orthorhombic ZrHf$_{2}$Mg$_{3}$O$_{9}$ in Cmmm was studied in HSE06, where its calculated density equals 5.402 g/cm³, its avg. NN distance r$_{NN}$ equals 2.041 Å, its a-axis lattice constant equals 5.684 Å, its cell parameter along the b axis equals 18.13 Å, its c-axis lattice parameter equals 3.968 Å and its average distance from the Mg site to its 12 nearest neighbors equals 2.836 Å.
Within HSE06, WGe2 in I4/mmm (-1% biaxial strain in the (001) plane) is found to have a V/N of 14.7 Å³/atom.
Within PET-OMat-S (machine-learned potential), tetragonal ZnPdPtTi in I-4m2 (remark: without LO-TO splitting) is found to have a highest phonon wavenumber at q = 0 (without LO–TO splitting) of 231 cm⁻¹.
tetragonal Cu$_{6}$ZrSc in P4/mmm was studied in r²SCAN, where its V/N equals 14.6 Å³/atom.
Sc3Pb in P63/mmc was studied in PET-OMat-S (machine-learned potential), where its elastic stiffness c44 equals 38.08 GPa, its Poisson's ratio (Voigt–Reuss–Hill average) equals 0.258, its speed of sound (longitudinal, polycrystalline) equals 4.103 km s⁻¹, its aggregate shear-wave velocity V$_{S}$ equals 2.342 km s⁻¹ and its Debye temperature from elastic constants equals 269.5 K.
trigonal Si$_{3}$C in P3m1 (at 10 GPa) was studied in r²SCAN, where its in-plane ρλ product equals 16.28 10⁻¹⁶ Ω m² and its c-axis resistivity–mean free path product equals 33.89 10⁻¹⁶ Ω m².
tetragonal In$_{2}$MgSe$_{4}$ in I422 was studied in r2SCAN+D3(BJ) (remark: without LO-TO splitting), where its highest phonon wavenumber at q = 0 (without LO–TO splitting) equals 258 cm⁻¹.
Within HISS+SOC, hexagonal perovskite BaNiO3 (-3% uniaxial strain along [0001]) is found to have a calculated electronic band gap of 3.86 eV.